- MnFeSi in P-62m, #189: r²SCAN intensity reflection coefficient at 450 nm 55 %, intensity reflection coefficient at 550 nm 56 %, intensity reflection coefficient at 633 nm 57 %, intensity reflection coefficient at 650 nm 57 %
- CaYIrGa in Amm2: r²SCAN intensity reflection coefficient at 450 nm 48 %, intensity reflection coefficient at 550 nm 55 %, intensity reflection coefficient at 633 nm 57 %, intensity reflection coefficient at 650 nm 57 %
- CaZn2Ga4 in C2/m, #12: r²SCAN intensity reflection coefficient at 450 nm 71 %, intensity reflection coefficient at 550 nm 68 %, intensity reflection coefficient at 633 nm 66 %, intensity reflection coefficient at 650 nm 67 %
- AsP in P3m1, #156: r2SCAN+rVV10 intensity reflection coefficient at 450 nm 36 %, intensity reflection coefficient at 550 nm 34 %, intensity reflection coefficient at 633 nm 35 %, intensity reflection coefficient at 650 nm 35 %
- Y6PtCu2 in Immm, #71: r²SCAN intensity reflection coefficient at 450 nm 55 %, intensity reflection coefficient at 550 nm 59 %, intensity reflection coefficient at 633 nm 58 %, intensity reflection coefficient at 650 nm 58 %
- Y6Cu2Ag in Immm: r²SCAN intensity reflection coefficient at 450 nm 53 %, intensity reflection coefficient at 550 nm 54 %, intensity reflection coefficient at 633 nm 59 %, intensity reflection coefficient at 650 nm 59 %
- SrAu3Zn2 in Cmcm: r²SCAN intensity reflection coefficient at 450 nm 61 %, intensity reflection coefficient at 550 nm 70 %, intensity reflection coefficient at 633 nm 68 %, intensity reflection coefficient at 650 nm 67 %
- HfZrZn2Al in Amm2: r²SCAN intensity reflection coefficient at 450 nm 52 %, intensity reflection coefficient at 550 nm 50 %, intensity reflection coefficient at 633 nm 54 %, intensity reflection coefficient at 650 nm 55 %